{"formula": "MgAgAs-type TiPtGe", "xc": "PBEsol", "lowest optical phonon frequency at Γ (imaginary shown as negative) [cm-1]": 198.3, "average ε_∞": 19.15, "long-wavelength refractive index n_∞ averaged over polarisation directions": 4.376, "optical anisotropy Δn (n_e − n_o)": 0.000}
{"formula": "L12 AuAg3", "sg": "Pm-3m", "xc": "PBEsol", "electronic DOS in a window of about ±0.2 eV centered on the Fermi energy [states/eV per atom]": 0.261, "arithmetic mean of the Voigt and Reuss shear moduli [GPa]": 35.68, "E_VRH [GPa]": 98.23, "C11 [GPa]": 158.9, "C12 [GPa]": 119.5, "C44 [GPa]": 53.10}
{"formula": "SiGe7", "sg": "P-43m, no. 215", "case": "(001) biaxial strain, ε = -1.5%", "xc": "PBE", "calculated density [g/cc]": 4.870, "average nearest-neighbor distance [angstrom]": 2.442, "minimum distance from Ge to its nearest neighbors [angstrom]": 2.426, "maximum distance from Ge to its first-shell neighbors [angstrom]": 2.470}
{"formula": "MgZnGe2O6", "sg": "R3", "case": "+2.4% uniaxial strain along [11-20]", "xc": "LDA", "remark": "doubtful", "hole eff. mass (directional harmonic avg.) [m0]": 2.362}
{"formula": "WRuIr2O8", "sg": "Cmmm, no. 65", "case": "(100) biaxial strain, ε = -1%", "xc": "PBE", "maximum distance from Ir to its first-shell neighbors [angstrom]": 2.025, "ε_⊥ (normal to the (100) plane) [%]": 0.544}
{"formula": "AgBiSCl2", "sg": "Cmcm", "xc": "PBEsol+D3(BJ)", "electron effective mass m* [m0]": 0.34}
{"formula": "Sc2GaN3", "sg": "P-3m1", "case": "on the lattice of Sc2InN3", "xc": "HSEsol", "calculated electronic band gap [eV]": 1.9}
{"formula": "indium(II) selenide", "sg": "I4/mcm, no. 140", "xc": "HSE06", "calculated minimum direct band gap [eV]": 0.305, "experiment": "InSe (hexagonal layered): smallest direct gap 1.4 eV"}
{"formula": "Mg4S2SeTe", "sg": "P3m1, no. 156", "xc": "BLYP", "calculated electronic band gap [eV]": 1.6}
{"formula": "hexagonal trirubidium arsenide", "case": "(0001) biaxial strain, ε = +2%", "xc": "PBEsol+D3", "remark": "doubtful", "electronic DOS in a window of about ±0.2 eV centered on the Fermi energy [states/eV per atom]": 0.079}
{"formula": "B2 nickel monoaluminide", "sg": "Pm-3m, no. 221", "case": "(001) biaxial strain, ε = +0.5%", "xc": "MEAM (force field)", "elastic strain energy [meV atom⁻¹]": 0.236, "average in-plane stress (σ_xx + σ_yy)/2 (tensile > 0) [GPa]": 0.569}
{"formula": "In4S3Te3", "sg": "P2/m, no. 10", "xc": "PBE+D3(BJ)", "ΔH_f [eV/atom]": -0.4}
{"formula": "dicesium chromium tetrachloride", "sg": "I4/mmm, no. 139", "case": "(001) biaxial strain, ε = +2%", "xc": "SCAN", "net magnetic moment μ [μB per atom]": 0.6}
{"formula": "kappa-Co3AlC", "sg": "Pm-3m", "case": "on the lattice of Co3ZnC", "xc": "PBEsol", "remark": "doubtful", "electronic DOS in a window of about ±0.2 eV centered on the Fermi energy [states/eV per atom]": 0.510}
{"formula": "BiMn2VO7", "sg": "Cm, no. 8", "case": "(001) biaxial strain, ε = +1%", "xc": "PBE+U", "net magnetic moment μ [μB per atom]": 0.7}
{"formula": "IrCo2NiAl4", "sg": "Pmm2, no. 25", "xc": "PBEsol", "calculated density [g/cc]": 8.232, "average nearest-neighbor distance [angstrom]": 2.460, "a-axis length [angstrom]": 2.880, "length of lattice vector b [angstrom]": 4.093, "length of lattice vector c [angstrom]": 8.158, "Co-site bond length averaged over the 14 nearest neighbours [angstrom]": 2.650}